crystal  symmetry  case  method  result
orthorhombic CrVO4  Cmcm  (112) surface  the study of adsorption in HSE06+D4 (starting from r2SCAN's structures)  E_ads(H) from HSE06+D4 -1.11 eV
Pd16S7  I-43m  (111) surface  the study of adsorption in HSE06+D4 (starting from r2SCAN's structures)  E_ads(H) from HSE06+D4 -0.66 eV
tetragonal AcGe₂  I4₁/amd  (105) face  the study of adsorption in HSE06+D4 (starting from r2SCAN's structures)  E_ads(H) from HSE06+D4 -0.12 eV; E_ads(S) from HSE06+D4 -1.85 eV; HSE06-D4 adsorption energy of H relative to that of S 1.72 eV
tetragonal BaS₃  P4̄2₁m  (101) face  the study of adsorption in HSE06+D4 (starting from r2SCAN's structures)  E_ads(H) from HSE06+D4 0.45 eV
famatinite-type In₀.₇₅Ga₀.₂₅As  I4̄2m  (102) face  the study of adsorption in HSE06+D4 (starting from r2SCAN+rVV10's structures)  E_ads(H) from HSE06+D4 0.59 eV
rhombohedral CuPO₃  R3̄  (112̄0) face  the study of adsorption in HSE06+D4 (starting from r2SCAN's structures)  E_ads(H) from HSE06+D4 0.59 eV
tetragonal Pd₃Cu  I4/mmm  (112) face  the study of adsorption in HSE06+D4 (starting from r2SCAN's structures)  E_ads(H) from HSE06+D4 -0.77 eV; CO adsorption energy (HSE06+D4) -2.17 eV; E_ads(H) − E_ads(CO) (HSE06+D4) 1.40 eV
Pm3Au5  Cmcm  (110) surface  the study of adsorption in HSE06+D4 (starting from r2SCAN's structures)  E_ads(H) from HSE06+D4 -0.323 eV; CO adsorption energy (HSE06+D4) -0.65 eV; E_ads(H) − E_ads(CO) (HSE06+D4) 0.33 eV